Calculated properties

adsorbate-free m-HfO2(001), etch step *Hf + *OH + HF(g) → *Hf-F + H2O(g) (HF turning OH into H2O; once the site has reacted with 1 HF), A = 1.06 nm² per surface cell | r2SCAN+rVV10 (remark: the surface is metastable, as it has a lower form) | length of the new Hf-F bond in the product: 2.03 Å